## diamond cubic Si (Fd3̄m, no. 227), Al–B defect pair (AlSi–BSi), charge -1, spin 1/2, about C3v symmetry, nucleus: Si with 4 Si at 2.36 to 2.37 Å, 5.75 Å from the atom with the most spin, mean of 3 alike
HSE06 results
remark: probably depends on the cell's size; the isotropic part lacks core polarization
principal ²⁹Si hyperfine value (smallest in size): -1.37 MHz
principal ²⁹Si hyperfine value (middle in size): -1.71 MHz
principal ²⁹Si hyperfine value (largest in size): -6.37 MHz

## 4H-SiC (P63mc), vacancy of C next to a vacancy of C, 4H polytype, charge -1, spin 1/2, on the quasi-cubic site of C and the quasi-cubic site of C, about C1 symmetry, nucleus: Si with 3 C at 1.87 to 1.93 Å, 3.12 Å from the atom with the most spin
HSE06 results
remark: the isotropic part lacks core polarization
principal ²⁹Si hyperfine value (smallest in size): -95.3 MHz
principal ²⁹Si hyperfine value (middle in size): -98.9 MHz
principal ²⁹Si hyperfine value (largest in size): -127 MHz

## beta-Si3N4 (P63/m), O on N's site next to P on Si's site, charge -1, spin 1/2, on the N site with 3 Si at a mean 1.73 Å, about C1 symmetry, nucleus: Si with 4 N at 1.73 to 1.75 Å, 2.88 Å from the atom with the most spin
HSE06 results
remark: this charge is never the stable one; the isotropic part lacks core polarization
principal ²⁹Si hyperfine value (smallest in size): -26.8 MHz
principal ²⁹Si hyperfine value (middle in size): -27.4 MHz
principal ²⁹Si hyperfine value (largest in size): -33.3 MHz